Simulation summary

[r2SCAN] Ag3PS4 [Pmn21], Sn substituting for Ag (site 1 of 2), 1 in 12: substitution energy E_sub = 1.00 eV
[r2SCAN+rVV10] YCo3O6 [C2/m], Mn replacing Co (site 1 of 2), 1 in 9 (remark: doubtful: the cell isn't fully relaxed): substitution energy E_sub = -0.02 eV
[r2SCAN+rVV10] cubic zirconium pyrovanadate [Pa-3], Fe replacing Zr, 1 in 4: substitution energy E_sub = 8.31 eV
[vdW-DF-cx] alpha-AgGaO2 [R-3m], Sb substituting for Ag, 1 in 7 (remark: doubtful: it includes the strain energy of another functional's geometry): substitution energy E_sub = 0.29 eV